C2MgMnO6 (space group R-3), neutral vacant manganese site (Va_Mn), 40-atom cell / r²SCAN / net spin moment of the cell 13 μB / largest spin moment on one atom 4.332 μB
ClCuO2Sr2 (space group R-3m), nitrogen dopant on an oxygen site (N_O), 1 in 8 / PBEsol / net spin moment of the cell 1 μB / largest spin moment on one atom 0.376 μB
Al2Cl8Ti (space group C2/c), niobium dopant on a titanium site (Nb_Ti), 1 in 4 / LDA / net spin moment of the cell 9 μB / largest spin moment on one atom 1.935 μB
double perovskite Ba2MoNiO6 (space group Fm-3m), neutral interstitial lithium (Li_i), 40-atom cell / r²SCAN+rVV10 (remark: not the ground state) / net spin moment of the cell 9 μB / largest spin moment on one atom 1.698 μB
I6InY, neutral vacant iodine site (Va_I) in a sheet, 32-atom cell / r²SCAN / net spin moment of the cell 1 μB / largest spin moment on one atom 0.321 μB
wolframite-type MgMoO4, tantalum dopant on a molybdenum site (Ta_Mo), 1 in 4 / PBEsol / net spin moment of the cell 1 μB / largest spin moment on one atom 0.144 μB
CdF6GaIn (space group P312), sulfur dopant on a fluorine site (S_F), 1 in 18 / r²SCAN / net spin moment of the cell 1 μB
AlMn5Ta4 (space group P4/mmm), neutral vacant aluminum site (Va_Al), 40-atom cell / r²SCAN (remark: doubtful) / net spin moment of the cell 18.31 μB
Zn3Mo2O9 (space group P21/m), Cu substituting for Zn (site 3 of 3), 1 in 6 / r²SCAN / net spin moment of the cell 1 μB / largest spin moment on one atom 0.698 μB
GeO6Sr2Zr (space group Fm-3m), bismuth dopant on a germanium site (Bi_Ge), 1 in 4 / r²SCAN (remark: doubtful: the cell's symmetry or starting geometry may have kept it from a lower structure) / net spin moment of the cell 0.407 μB / largest spin moment on one atom 0.083 μB
W2SSeTe2 (space group P3m1), neutral W vacancy (next to 3 S and 3 Se), 24-atom cell / r²SCAN+rVV10 (remark: doubtful: the moment doesn't fit the electron count, so bands are partly filled on this k-mesh) / net spin moment of the cell 0.531 μB / largest spin moment on one atom 0.050 μB
BiAt (space group C2/m), Pb substituting for Bi (5-fold site), 1 in 12 / r²SCAN+D3(BJ) (remark: doubtful: the moment doesn't fit the electron count, so bands are partly filled on this k-mesh) / net spin moment of the cell 0.753 μB / largest spin moment on one atom 0.212 μB
BiMgO3 (space group R3), lead dopant on a bismuth site (Pb_Bi) (site 1 of 2), 25% Pb / PBEsol / net spin moment of the cell 0.989 μB / largest spin moment on one atom 0.170 μB
antifluorite CMg2, niobium dopant on a magnesium site (Nb_Mg), 1 in 32 / PBEsol (remark: doubtful) / net spin moment of the cell 0.330 μB / largest spin moment on one atom 0.016 μB
β-Ga2Se3 (space group Cc), Hg substituting for Ga (site 2 of 2), 1 in 20 / OFR2 (remark: doubtful: the moment doesn't fit the electron count, so bands are partly filled on this k-mesh) / net spin moment of the cell 0.773 μB / largest spin moment on one atom 0.200 μB
GaI4Na3 (space group I4/mmm), tin dopant on a gallium site (Sn_Ga), 1 in 4 / LDA (remark: doubtful) / net spin moment of the cell 0.333 μB / largest spin moment on one atom 0.237 μB
YBiO2I2, Te substituting for I (next to 1 Bi, 4 I, 4 O and 4 Y) in a sheet, 1 in 8 / HISS (remark: doubtful) / net spin moment of the cell 1 μB / largest spin moment on one atom 0.653 μB
FeO6Ra2Ta (space group Fm-3m), neutral vacant radium site (Va_Ra), 40-atom cell / PBEsol+U (remark: not the ground state) / net spin moment of the cell 18.02 μB / largest spin moment on one atom 4.097 μB
Cl2HLa (space group R3m), neutral vacant hydrogen site (Va_H), 28-atom cell / rVV10 / net spin moment of the cell 1 μB / largest spin moment on one atom 0.084 μB
BrClCs2F2 (space group I4mm), neutral vacant cesium site (Va_Cs) (site 1 of 2), 30-atom cell / r²SCAN / net spin moment of the cell 1 μB / largest spin moment on one atom 0.079 μB
MnZnF4 (space group Pnc2), neutral Mn interstitial, 24-atom cell / r²SCAN+rVV10 (remark: not the ground state) / net spin moment of the cell 25 μB / largest spin moment on one atom 4.410 μB
BiK2Na (space group P63/mmc), neutral vacant potassium site (Va_K), 32-atom cell / mBEEF (remark: doubtful) / net spin moment of the cell 0.999 μB
H5K3Pd (space group P4/mbm), barium dopant on a potassium site (Ba_K) (10-fold site), 1 in 12 / WC / net spin moment of the cell 0.998 μB / largest spin moment on one atom 0.034 μB
Zn3Al2O6 (space group R3m), neutral Zn vacancy (site 1 of 3), 44-atom cell / PBEsol (remark: doubtful: the moment doesn't fit the electron count, so bands are partly filled on this k-mesh) / net spin moment of the cell 1.75 μB / largest spin moment on one atom 0.368 μB